r2SCAN+rVV10 on r2SCAN geometries gives cleavage through a sheet of Te on Mo sites in the (100) plane of Mo (Im-3m) (2.52 Te per nm² or 1 per 4 primitive cells of the plane, neutral cell, cut between atomic planes 1.58 Å apart) (remark: the same calculation in r2SCAN missed its lab check; r2SCAN probably overstates the clean faces' magnetism) a change in the relaxed work of separation per Te atom (its segregation energy from the crystal to the new surface, negative if it embrittles) of -3.65 eV and a relative change in the relaxed work of separation (from the pure crystal's) of -19.6 %.